First-principles data

Q: What does optB86b-vdW on r2SCAN geometries give for Mn migration by the interstitial mechanism in MoSi2 (space group I4/mmm)?
A: The m_Mn at the TS is 1.55 Bohr magnetons.